{"formula": "adsorbed MoCl₅ on rutile TiO₂(110) after chlorination to 2.6 terminal plus 2.6 bridging Cl per nm²", "case": "0.87 intact molecules per nm²", "xc": "HSE06-D3//r²SCAN+rVV10", "remark": "not checked against measurements; depends on the slab's thickness", "adsorption energy (negative if bound) [eV]": -1.38}
{"formula": "RuCp2 adsorbed on bare amorphous HfO2", "case": "0.84 intact molecules per nm²", "xc": "HSE06-D3//r²SCAN+rVV10", "remark": "not checked against measurements; one small patch, and a learned potential made the glass", "adsorption energy (negative if bound) [eV]": -1.27}
{"formula": "RuF₅ on H-precovered Ru(0001) (11.8 H/nm²)", "case": "surface cell area 1.02 nm²", "xc": "optB88-vdW//rev-vdW-DF2", "remark": "the same calculation in rev-vdW-DF2 missed its lab check on clean surfaces", "adsorption energy (negative if bound) [eV]": -3.19, "change in adsorption energy from the clean surface (positive if weaker) [eV]": 1.33}
{"formula": "N(CH₃)₂-precovered Mo(110) (4.5 N(CH₃)₂ per nm²) with adsorbed CH₃CH₂OH", "case": "surface cell area 1.12 nm²", "xc": "r²SCAN+rVV10//rev-vdW-DF2", "remark": "the same calculation in rev-vdW-DF2 missed its lab check on clean surfaces; the layer rearranges into a higher form than its reference, and a lower one may exist", "adsorption energy (negative if bound) [eV]": -0.37}
{"formula": "SiH₃CH₃ on the Si-terminated IrSi(011) surface (axes b < a < c) with a precoverage of 5.1 F per nm²", "case": "surface cell area 1.57 nm²", "xc": "r²SCAN+rVV10//rev-vdW-DF2", "remark": "the same calculation in rev-vdW-DF2 missed its lab check on clean surfaces; it may split as it lands", "adsorption energy (negative if bound) [eV]": -0.81}
{"formula": "AlH(CH3)2 adsorbed on Al-terminated RuAl(100) precovered with 2.5 (EtCp) per nm²", "case": "1.61 nm² cell", "xc": "rev-vdW-DF2", "remark": "this method missed its lab check on clean surfaces; the layer rearranges into a higher form than its reference, and a lower one may exist; the search may have missed a lower arrangement of the layer", "adsorption energy (negative if bound) [eV]": -1.22}
{"formula": "CoCp(CO)2 adsorbed on Co/Si-terminated CoSi(100) precovered with 5.1 I per nm²", "case": "surface cell area 1.56 nm²", "xc": "RPBE//rev-vdW-DF2", "remark": "the same calculation in rev-vdW-DF2 missed its lab check on clean surfaces", "adsorption energy (negative if bound) [eV]": 1.97, "change in adsorption energy from the clean surface (positive if weaker) [eV]": 2.76}
{"formula": "HCl* on TaSi₂(10-12) (Si-terminated) with 5.2 Cl per nm² pre-adsorbed", "case": "surface cell area 1.53 nm²", "xc": "rev-vdW-DF2", "remark": "this method missed its lab check on clean surfaces", "adsorption energy (negative if bound) [eV]": -0.34, "change in adsorption energy from the clean surface (positive if weaker) [eV]": -0.10}
{"formula": "C2H2 adsorbed on Rh(100)", "xc": "RPBE//rev-vdW-DF2", "remark": "the same calculation in rev-vdW-DF2 missed its lab check", "adsorption energy (negative if bound) [eV]": -2.56, "formation energy (against CH4(g) and H2(g)) [eV]": 1.98}
{"formula": "SiH3Cl adsorbed on Si-terminated CoSi2(111) precovered with 1.3 iPr-amd per nm²", "case": "1.49 nm² cell, iPr-amd: N,N'-diisopropylacetamidinate", "xc": "optB88-vdW//rev-vdW-DF2", "remark": "the same calculation in rev-vdW-DF2 missed its lab check on clean surfaces", "adsorption energy (negative if bound) [eV]": -0.49}
{"formula": "EtOH adsorbed on bare β-Si3N4(10-10)", "case": "0.76 intact molecules per nm²", "xc": "HSE06-D3//r²SCAN+rVV10", "remark": "not checked against measurements; a bond of the surface opens", "adsorption energy (negative if bound) [eV]": -2.08}
{"formula": "CpH adsorbed on Al/Cu-terminated θ-CuAl2(101)", "xc": "RPBE//rev-vdW-DF2", "remark": "the same calculation in rev-vdW-DF2 missed its lab check", "adsorption energy (negative if bound) [eV]": 0.35, "formation energy (against CH4(g) and H2(g)) [eV]": 6.85}